Simulation summary

DFT (r2SCAN) gives one H atom captured by the Mo monovacancy in Mo2C (space group No. 60) (H with 3 Mo and 1 C neighbors) a closest H-Mo contact of 1.79 Å, a closest H-C contact of 2.12 Å and a H–vacancy distance (vacancy on the nearest ideal Mo site) of 1.46 Å.
DFT (r2SCAN) gives H at the Σ19 (116)[1-10] symmetric tilt grain boundary in bcc Mo (interstitial, 1.63 solute atoms per nm²) a min. H-Mo interatomic distance, d_min of 1.95 Å, a Bader charge q_B of the H impurity of -0.54 e and an extra boundary-normal displacement of the grains compared with the clean boundary (positive = expansion) of 0.05 Å.